{"compound": "α-quartz silica", "space_group": "P3221, No. 154", "system": "complex formed by C incorporated on the O sublattice and N incorporated on the O sublattice, in its lowest form at each charge", "method": "HSE06", "remark": "depends on the cell's size; not checked against measurements", "∂(ε(+1/0) − E_VBM)/∂P [meV/GPa]": 47, "d[E_C − ε(+1/0)]/dP [meV/GPa]": 58}
{"compound": "rhombohedral perovskite LAO", "system": "complex formed by Hf incorporated on the Al sublattice and an O vacancy defect, in its lowest form at each charge", "method": "HSE06", "remark": "rough, as the host's stress is far from linear; not checked against measurements", "∂(ε(0/-1) − E_VBM)/∂P [meV/GPa]": 5, "d[E_C − ε(0/-1)]/dP [meV/GPa]": -14}